Simulation summary

Task: estimate the HSE06 result for the C interstitial near the SiO2/4H-SiC(11-20) interface (4.6 Å into the amorphous SiO2 from interface 2, bonded to 1 O + 1 Si at charge +2, bonded to 1 O + 2 Si at charge -2, Fermi level at the VBM of 4H-SiC, against graphite) (remark: one site in one model; not converged with the cell's size; not checked against measurements).
Answer: formation energy (charge -1) 7.27 eV and formation energy (charge -2) 10.92 eV

Q: What does rev-vdW-DF2 give for OH on Cp-precovered Ir(211) (1.6 Cp/nm²) (1.82 nm² of surface per periodic cell) (remark: this method missed its lab check on clean surfaces)?
A: The formation energy (against H2O(g) and H2(g)) is -0.58 eV.

Q: What does HISS give for O vacancy near the amorphous La2O3/amorphous SiO2 interface (4.1 Å into a-La2O3 from interface 1, 4 La neighbors, E_F = E_VBM(a-La2O3), O2 molecule reference) (remark: one site in one model; not converged with the cell's size; not checked against measurements)?
A: The formation energy (charge 0) is 6.31 eV.